Simulation summary

B4Mn3W3 in Amm2, +1% [001] uniaxial strain | GGA-PBEsol | magnetic moment per atom 0.48 μB/atom
Ca6Bi3Br2Cl in P31m | PBE+D3(BJ) | electron effective mass m* 0.23 m0
WTe2, sheet, +1.6% uniaxial strain in its plane, at right angles to a shortest lattice vector, other dimensions held | PW91 | E_strained − E_unstrained 2.447 meV atom⁻¹ | uniaxial membrane stress (negative in compression) 1.331 N/m
B4GaN3P2 in R3m, +3% (0001) biaxial strain | GGA-PBEsol | unit-cell parameter a 3.050 Å | unit cell dimension c 36.44 Å | volumetric mass density 3.682 g/cm^3 | mean NN distance 1.683 Å | minimum first-shell distance around Ga 1.910 Å | d_max from Ga to its first coordination shell 1.910 Å
Ge3Ni2Pd2Si in Pm | GGA-PBE | mean density of states in a window of roughly ±0.2 eV centred on E_F 0.324 states/eV per atom
HfO6Sr2Ti in I4/m, with the lattice vectors of Sr2HfZrO6 | GGA-PBE | mean NN distance 2.181 Å | mean bond length between the Ti site and its 6 nearest neighbours 2.029 Å
C8Si7Sn in Cm | r²SCAN | formation enthalpy -0.16 eV/atom
Al4P3Sb in Cm | GGA-PBEsol | mean bond length between the Al site and its 4 nearest neighbours 2.444 Å
AlGaSb2 in P-4m2 | PET-OMAD-S (machine-learned potential) (remark: without LO-TO splitting) | highest optical phonon frequency at Γ 323 1/cm
O6Pb2SbSc in Fm-3m | GGA-PBE | formation enthalpy -1.81 eV/atom
AgTa in Cmmm | GGA-PBEsol | mean density of states in a window of roughly ±0.2 eV centred on E_F 0.684 states/eV per atom | average band velocity magnitude at E_F 5.589 10⁵ m/s
AsGa2P in Cm | GGA-PBEsol | minimum first-shell distance around P 2.334 Å | d_max from P to its first coordination shell 2.388 Å